DFT results

With DFT-PBEsol, we obtain for HfZr<sub>2</sub>CN<sub>2</sub> (P3m1) an elastic stiffness constant C<sub>33</sub> of 460.2 GPa, an elastic stiffness constant C<sub>44</sub> of 199.8 GPa, an intraband plasma frequency ω<sub>p</sub> (isotropic average) of 7.133 eV, an ω<sub>p</sub> (basal plane) of 7.228 eV, a Drude plasma frequency for light polarized along c of 6.937 eV and a bulk resistivity × MFP, directional mean of 8.793 10⁻¹⁶ Ω m².